First-principles data

According to hybrid DFT (HSE06), FeAu3In20Se32 [#5] has a calculated band gap of 0.0 eV.